| Compound | Space group | Case | Method | Result |
|---|---|---|---|---|
| (110)-oriented AgAuMg$_{2}$ surface | Fm-3m | t$_{film}$ = 6.9 Å | DFT-PBEsol | work function 4.04 eV |
| Ba2SeH2 | P-3m1 | (10-11) surface, 6.9 Å film | SCAN+rVV10 | ionization potential 3.78 eV |
| (100)-oriented Al$_{5}$Ni$_{2}$Ta surface | I4/mmm | t$_{film}$ = 3.9 Å | DFT-PBEsol | density of states within about 0.2 eV of the Fermi level 0.540 states/eV per atom |
| Ti2NbB4 | Immm | (010) surface, 8.1 Å film | HSE12+SOC | work function 4.58 eV |